Calculated properties

r2SCAN+rVV10 gives a substitutional manganese impurity at the bismuth site in Bi1 La2 Sb1 Te2 (#115) (sublattice concentration 1/4) (remark: doubtful) a substitution energy of 1.38 eV.